Calculations on ZnFe2(AsO3)2(OH)2 (space group C2/m, #12) with r²SCAN+U yield an incompressibility of 48 GPa. Calculations on YIr2O6 (space group P-31m, #162) with DFT-r2SCAN yield an incompressibility of 165 GPa.